Computed values

zirconium nitride (ZrN) (space group Fm3̄m, #225), Fe_N defect
functional: optB86b-vdW on r²SCAN geometries
remark: not checked against measurements
defect formation energy of dissolved Fe, chemical potentials set by bulk Fe and N₂: 6.03 eV

extra Rh atom in OSG (SiCOH) in which one quarter of the bridges are CH₂, charge q = +2, EF − E_VBM = Eg/2, mean of the per-cell minimum-energy sites
functional: DD-PBE0 on r²SCAN geometries
remark: not checked against measurements; the glass is a bond-switching model; this method may prefer other sites
E_sol (ref. free Rh atom): 1.76 eV

Ru-Ti compound RuTi (space group Pm3̄m, #221), Li_Ru defect
functional: optB86b-vdW on r²SCAN geometries
remark: not checked against measurements
Li impurity formation energy, referenced to bulk Li and bulk Ru: 1.88 eV

Ni-Al compound NiAl (space group Pm3̄m, #221), Y_Ni defect, chemical-potential range limited by precipitation of the pure elements or by vacancies forming spontaneously, without other compounds as competing phases
functional: optB86b-vdW on r²SCAN geometries
remark: not checked against measurements; may not be converged with the cell's size
dissolution energy of Y from bulk Y (Ni-rich): 3.62 eV
dissolution energy of Y from bulk Y (Al-rich): 2.55 eV

titanium carbide (TiC) (space group Fm3̄m, #225), Liᵢ defect
functional: r²SCAN
remark: not checked against measurements
heat of solution of Li from bulk lithium: 3.76 eV

Ni3Si (space group Pm-3m), Cu on Ni's site, rich limits set by the pure elements or spontaneous vacancies, ignoring other compounds
functional: optB86b-vdW on r²SCAN geometries
remark: not checked against measurements
dissolution energy of Cu from bulk Cu (Ni-rich): 0.43 eV
dissolution energy of Cu from bulk Cu (Si-rich): -0.17 eV

tungsten nitride (WN) (space group Pm3̄m, #221), Os_W defect
functional: RPBE on r²SCAN geometries
remark: not checked against measurements
Os impurity formation energy, referenced to bulk Os and bulk W: 1.69 eV

tantalum silicide (TaSi₂) (space group P6₂22, #180), Clᵢ defect, ground-state site, Cl source gas: Cl₂
functional: r²SCAN+rVV10 on rescaled r²SCAN geometries
remark: not checked against measurements
dissolution energy neglecting zero-point vibrations: 6.53 eV
solution energy including r2SCAN zero-point energy: 6.57 eV

molybdenum nitride (MoN) (space group Pnma, #62), Y_Mo defect, chemical-potential range limited by precipitation of the pure elements or by vacancies forming spontaneously, without other compounds as competing phases
functional: RPBE on r²SCAN geometries
remark: not checked against measurements; the perfect host can distort, which makes this less sure
dissolution energy of Y from bulk Y (Mo-rich): -0.86 eV
dissolution energy of Y from bulk Y (N-rich): -1.30 eV

tantalum nitride (Ta₄N₃) (space group I4/mmm, #139), Cd_Ta defect, vacancy-ordered rock-salt structure, lowest-energy inequivalent site
functional: PBEsol on r²SCAN geometries
remark: not checked against measurements
Cd impurity formation energy, referenced to bulk Cd and bulk Ta: 3.29 eV

LaAlO₃ glass, one Kr atom, guest in the most stable position of one cell, its centre 2.11 Å from the nearest atom of the empty glass, nearest guest–host pair Kr–O at 2.89 Å
functional: PBE0-D3(BJ) on r²SCAN+rVV10 geometries
remark: not checked against measurements; a learned potential made the glass; bonds of the glass change; counted from a lower form of the glass
E_sol (vs. free gas, < 0 if bound): 0.82 eV

RhSi (space group Pnma), interstitial Al
functional: RPBE on r²SCAN geometries
remark: not checked against measurements; it pushes an atom of Si off its site
heat of solution of Al from bulk aluminum: 1.81 eV